DFT results

| Crystal | Case | Functional | Remark | Result |
|---|---|---|---|---|
| oxygen interstitial close to the amorphous Al2O3/amorphous InGa3Zn2O8 interface | 2.2 Å into the amorphous InGa3Zn2O8 from interface 1, bonded to 1 Al + 1 In + 1 Zn at charge +2, bonded to 2 Al + 1 Ga + 1 Zn at charge -2, Fermi level at the VBM of amorphous InGa3Zn2O8, against O2 molecules | DFT-r2SCAN | one site in one model; the defect moves or rebonds away from this site; its depth differs with its charge; not checked against measurements | defect formation energy in charge state -2 2.57 eV |
| Ru(C6H6) on Al-terminated RuAl(100) with 9.3 preadsorbed Al atoms per nm² | supercell area of 1.07 nm² | r2SCAN+rVV10//rev-vdW-DF2 | the same calculation in rev-vdW-DF2 missed its lab check on clean surfaces | E_form (ref. Ru(s), CH4(g), H2(g)) 5.14 eV; ΔE_ads relative to the clean surface (positive = weaker adsorption) -1.37 eV |
| Ir(cod)Cp adsorbed on Ir(211) | cod: 1,5-cyclooctadiene | r2SCAN+rVV10//rev-vdW-DF2 | the same calculation in rev-vdW-DF2 missed its lab check; an adsorbate's ring lies on the surface, and has nearly left its metal | formation energy (against Ir(cod)Cp(g)) -4.59 eV; E_form (ref. Ir(s), CH4(g), H2(g)) 11.46 eV |
| Al(CH3)2Cp adsorbed on Al-terminated D023-ZrAl3(110) | - | rev-vdW-DF2 | this method missed its lab check; some starts fell apart, so it may be short-lived | formation energy (against Al(CH3)2Cp(g)) -1.44 eV; E_form (ref. Al(s), CH4(g), H2(g)) 5.60 eV |
| SiHI2 adsorbed on Si-terminated NiSi2(111) precovered with 6.1 I per nm² | 1.15 nm² cell | optB88-vdW//rev-vdW-DF2 | the same calculation in rev-vdW-DF2 missed its lab check on clean surfaces | E_f [HI(g)/SiH4(g)/H2(g) reference] -1.60 eV; ΔE_ads relative to the clean surface (positive = weaker adsorption) 0.98 eV |
| fluorine interstitial close to the amorphous Al2O3/amorphous InGaZn4O7 interface | 0.9 Å into the amorphous Al2O3 from interface 1, bonded to 1 Al + 1 Ga + 1 Zn at charge -1, Fermi level at the VBM of amorphous InGaZn4O7, against F2 molecules | DFT-r2SCAN | one site in one model; not converged with the cell's size; not checked against measurements | defect formation energy in charge state -1 -1.32 eV |
| V_O near the Al2O3/InP(001) interface (In-terminated InP) | 5.8 Å into the amorphous Al2O3 from interface 2, the lower cation-terminated (001) face of InP against Al2O3, at a site bonded to 3 Al, Fermi level at the VBM of InP, against O2 molecules | HISS | one site in one model; a nearby site is lower; a lower state of another sort isn't counted; not converged with the cell's size; a lower structure may be missing; not checked against measurements | defect formation energy in charge state +2 4.00 eV |
| Zn_Si near the a-SiO2/a-InGaZnO4 interface (model 2) | 1.6 Å into the amorphous SiO2 from interface 2, at a site bonded to 4 O, Fermi level at the VBM of amorphous InGaZnO4, against hcp Zn and Si | HISS | one site in one model; includes a wider rearrangement of the stack; not converged with the cell's size; a hybrid's energy for a metal is a doubtful reference; not checked against measurements | defect formation energy in charge state +2 4.84 eV; defect formation energy in charge state +1 5.76 eV; defect formation energy in charge state 0 7.66 eV; defect formation energy in charge state -2 11.04 eV |
| N_Si close to the SiO2–Si(001) interface | 1.5 Å into the Si from interface 2, at a site bonded to 2 O + 2 Si, Fermi level at the VBM of Si, against N2 molecules and Si | DFT-r2SCAN | one site in one model; a nearby site is lower; a lower state of another sort isn't counted; not checked against measurements | defect formation energy in charge state -3 6.92 eV |
| oxygen vacancy near the a-ZrO2/a-SiO2 interface | site with 1 Si and 2 Zr neighbors in amorphous SiO2, 0.3 Å away from interface 2, electron chemical potential at the a-ZrO2 VBM, with respect to O2 molecules | HISS | one site in one model; not checked against measurements | defect formation energy in charge state +1 2.41 eV; defect formation energy in charge state 0 6.16 eV |
| CH3O adsorbed on Mo(321) precovered with 7.2 Cl per nm² | 1.11 nm² cell | RPBE//rev-vdW-DF2 | the same calculation in rev-vdW-DF2 missed its lab check on clean surfaces | E_f [CH4(g)/H2O(g)/H2(g) reference] 0.63 eV; ΔE_ads relative to the clean surface (positive = weaker adsorption) 0.80 eV |
| N-for-O substitution in amorphous Ga-Zn oxide with 2 Ga to every 1 Zn | relative to half a molecule each of N2 and O2, electron chemical potential at the CBM, O site with original nearest neighbours Ga at 1.82, 1.95 Å and Zn at 1.98 Å | HISS | a learned potential made the glass; not checked against measurements, and a related check on crystals missed; a single hole may be bound too weakly; one site in one model | formation energy in charge state 0 4.39 eV |